Simulation summary

* MgSrZn [P-6m2], (11-20)-oriented surface, 12.0 Å film: MACE-MPA-0 (machine-learned potential) surface energy σ 0.57 J/m²
* Ba3Cu2O5, (010) film, about 8 Å thick (on the ordered crystal's own axes), with Pb for the outermost Ba: SOGGA DOS within ~0.2 eV of E_F 0.454 states/eV per atom, degree of spin polarisation around E_F -52.32 %, maximum site-projected spin moment 0.249 Bohr magnetons